Simulation summary

With OFR2, we obtain for intermetallic TaV₃Cu₂ in P1̄ (remark: doubtful: it includes the strain energy of another functional's geometry) a formation energy of 0.1 eV atom⁻¹.

With DFT-LDA, we obtain for intermetallic MnFe₅Al₆ in P4/mmm a D(E) averaged from about 0.4 eV below to about 0.4 eV above EF of 1.180 states/eV per atom, a spin polarization around the Fermi energy of -45.90 % and a maximum site-projected spin moment of 1.988 μ_B.

With EAM (force field), we obtain for intermetallic Fe₂Co₂Pd₃ in R3m ((0001) biaxial strain, ε = +2.4%) a strain energy per atom of 13.56 meV atom⁻¹ and an average in-plane normal stress (+ tensile, − compressive) of 6.598 GPa.

With N12-SX, we obtain for Xe in Fm3̄m a calculated E_gap of 7.2 eV. When Xe (solid) is measured, the band gap is 9.28 eV (ionization to conduction band bottom).

With PET-OMat-S (machine-learned potential), we obtain for intermetallic Pt₂NiCu₉ in Cmmm a formation energy of -0.1 eV atom⁻¹.

Calculations on tungsten molybdenum sulfide (W₃MoS₈) in Imm2 ((010) biaxial strain, ε = -2%) with r2SCAN+D3(BJ) yield a distance from tungsten to the furthest atom in its first coordination sphere of 2.392 Å and an out-of-plane strain normal to (010) of 0.762 %.

Calculations on LaHfSbO6 in P312 (-1% biaxial strain in the (11-20) plane) with r2SCAN meta-GGA yield a photon energy at which the absorption coefficient reaches 10 μm⁻¹ of 5.033 eV, a R at 589 nm of 10.97 %, a RI at 589 nm of 1.991, a 589 nm extinction coefficient of 0.000, a RI at 193 nm of 2.331 and a 193 nm extinction coefficient of 0.477.

Calculations on Pt₂TaS₄Te₂ in C2/m ((001) biaxial strain, ε = +4.5%) with HSE06 hybrid DFT (remark: doubtful: the run may have ended in a false, metastable or unconverged electronic or spin state) yield a D(E) averaged from about 0.2 eV below to about 0.2 eV above EF of 0.282 states/eV per atom.

Calculations on LaBi in P4/mmm (on the lattice of LaSb) with HSE06 hybrid DFT yield a calculated E_gap of 0.0 eV. Measurements on unstrained LaBi (NaCl type, Fm-3m) find a band gap of 0 eV (a metal, no gap).

With r2SCAN+rVV10, we obtain for RhSeBr in P3m1 (on the lattice of RhTeBr) a mean nearest-neighbour distance of 2.531 Å and a mean distance d_avg of the 3 nearest atoms from the Se site of 2.483 Å.

With GGA-PBEsol, we obtain for rubidium platinum arsenide (Rb₄PtAs₂) in R3̄m (under 4.5 GPa pressure) a D(E) averaged from about 0.2 eV below to about 0.2 eV above EF of 0.838 states/eV per atom.

Calculations on NbF5 in P4/n with HSE06+D3 yield a calculated E_gap of 7.2 eV.

With rSCAN, we obtain for Tl2HfCl4Br2 in C2/m (remark: doubtful: it includes the strain energy of another functional's geometry) a formation energy of -1.7 eV atom⁻¹.

With r2SCAN meta-GGA, we obtain for intermetallic Pt₂Pb₅ in R3̄m a crystallographic density Dx of 12.54 g/cm³, a mean nearest-neighbour distance of 2.916 Å, a lattice constant a of 4.743 Å, a cell length c of 29.08 Å and an average Pb-site bond length (first coordination sphere) of 3.135 Å.

Calculations on Zr3Ir in Pm-3n with r2SCAN meta-GGA yield a formation energy of -0.5 eV atom⁻¹.

Calculations on Sn₂ZrS₄Se₂ in Cm (+0.8% uniaxial strain parallel to [010]) with LAK yield a calculated E_gap of 1.1 eV.